First-principles data

t-zirconium dioxide, Pd atom occupying a Zr lattice site; HSE06; (-4/-3) thermodynamic transition level above the valence band edge: 4.33 eV; (-4/-3) thermodynamic transition level below the conduction band edge: 1.38 eV
Ca₃BN₃ (P4/mmm), C atom occupying a N lattice site, 2g (0, 0, 0.33); r2SCAN with HSE06 band edges; (-1/0) thermodynamic transition level above the valence band edge: 0.05 eV; (-1/0) thermodynamic transition level below the conduction band edge: 1.28 eV
HgCd₂Se₃ (Cc), Se-on-Hg antisite; HSE06 (remark: further charges may be stable); (+1/+2) thermodynamic transition level above the valence band edge: 0.17 eV; (+1/+2) thermodynamic transition level below the conduction band edge: 0.77 eV; (0/+1) thermodynamic transition level above the valence band edge: 0.35 eV; (0/+1) thermodynamic transition level below the conduction band edge: 0.59 eV
NASICON-type RbSn₂(PO₄)₃, H at an interstitial site; r2SCAN with HSE06 band edges; (-1/+1) thermodynamic transition level above the valence band edge: 4.55 eV; (-1/+1) thermodynamic transition level below the conduction band edge: 1.15 eV
marcasite-type FeSe2 (Pnnm), F on Se's site; r2SCAN with HSE06 band edges; (0/+1) thermodynamic transition level above the valence band edge: 0.43 eV; (0/+1) thermodynamic transition level below the conduction band edge: 1.16 eV; (-1/0) thermodynamic transition level above the valence band edge: 0.93 eV; (-1/0) thermodynamic transition level below the conduction band edge: 0.66 eV; (-2/-1) thermodynamic transition level above the valence band edge: 1.18 eV; (-2/-1) thermodynamic transition level below the conduction band edge: 0.41 eV
MgBe₂Te₃ (Cc), native Te interstitial; HSE06; (+1/+2) thermodynamic transition level above the valence band edge: 0.35 eV; (+1/+2) thermodynamic transition level below the conduction band edge: 2.41 eV; (0/+1) thermodynamic transition level above the valence band edge: 0.37 eV; (0/+1) thermodynamic transition level below the conduction band edge: 2.38 eV; (-1/0) thermodynamic transition level above the valence band edge: 2.07 eV; (-1/0) thermodynamic transition level below the conduction band edge: 0.69 eV
tetragonal double perovskite barium yttrium tantalate, H at an interstitial site; r2SCAN with HSE06 band edges; (-1/+1) thermodynamic transition level above the valence band edge: 4.01 eV; (-1/+1) thermodynamic transition level below the conduction band edge: 1.06 eV
orthorhombic bismuth(III) selenide, Sn atom occupying a Bi lattice site, 4c site (0.01, 0.25, 0.17); r2SCAN+rVV10 with HSE06 band edges (remark: further charges may be stable); (-1/+1) thermodynamic transition level above the valence band edge: 0.61 eV; (-1/+1) thermodynamic transition level below the conduction band edge: 0.92 eV
Ca3In2As4 (Pnnm), In vacancy; r2SCAN+rVV10 with HSE06 band edges (remark: further charges may be stable); (-1/+1) thermodynamic transition level above the valence band edge: 0.23 eV; (-1/+1) thermodynamic transition level below the conduction band edge: 0.65 eV; (-3/-2) thermodynamic transition level above the valence band edge: 0.60 eV; (-3/-2) thermodynamic transition level below the conduction band edge: 0.27 eV
tetradymite-type Sb2Te2Se (R-3m), Sb vacancy; r2SCAN+rVV10 with HSE06 band edges; (-1/0) thermodynamic transition level above the valence band edge: 0.00 eV; (-1/0) thermodynamic transition level below the conduction band edge: 0.34 eV; (-2/-1) thermodynamic transition level above the valence band edge: 0.00 eV; (-2/-1) thermodynamic transition level below the conduction band edge: 0.34 eV; (-3/-2) thermodynamic transition level above the valence band edge: 0.01 eV; (-3/-2) thermodynamic transition level below the conduction band edge: 0.34 eV
lanthanum zirconate (La₂Zr₂O₇) (C2/m), O vacancy defect, 2c site (0, 0, 0.5); HSE06; (-2/-1) thermodynamic transition level above the valence band edge: 5.50 eV; (-2/-1) thermodynamic transition level below the conduction band edge: 0.14 eV
Ca2Sb2O7 (Imma), Sb on Ca's site, site 4a at 0 0 0; HSE06; (+1/+3) thermodynamic transition level above the valence band edge: 1.60 eV; (+1/+3) thermodynamic transition level below the conduction band edge: 2.18 eV
Ba₃(VO)₂(PO₄)₄ (P-1), N atom occupying an O lattice site, 2i site at (0.05, 0.48, 0.13); HSE06; (+2/+3) thermodynamic transition level above the valence band edge: 0.29 eV; (+2/+3) thermodynamic transition level below the conduction band edge: 2.93 eV; (+1/+2) thermodynamic transition level above the valence band edge: 1.35 eV; (+1/+2) thermodynamic transition level below the conduction band edge: 1.87 eV; (-1/+1) thermodynamic transition level above the valence band edge: 2.11 eV; (-1/+1) thermodynamic transition level below the conduction band edge: 1.11 eV
wolframite-type scandium tantalate (P2/c), Ta-on-Sc antisite; r2SCAN with HSE06 band edges; (+1/+2) thermodynamic transition level above the valence band edge: 4.55 eV; (+1/+2) thermodynamic transition level below the conduction band edge: 1.25 eV; (0/+1) thermodynamic transition level above the valence band edge: 4.93 eV; (0/+1) thermodynamic transition level below the conduction band edge: 0.87 eV; (-1/0) thermodynamic transition level above the valence band edge: 5.31 eV; (-1/0) thermodynamic transition level below the conduction band edge: 0.50 eV
pyrite-type MgSe₂ (Pa-3), Se vacancy defect; DD-RSH-CAM (remark: further charges may be stable); (-2/0) thermodynamic transition level above the valence band edge: 2.37 eV; (-2/0) thermodynamic transition level below the conduction band edge: 0.66 eV
LaTmO₃ (Pnma), H at an interstitial site; DD-RSH-CAM (remark: further charges may be stable; 4f levels left out); (-1/+1) thermodynamic transition level above the valence band edge: 4.69 eV; (-1/+1) thermodynamic transition level below the conduction band edge: 3.06 eV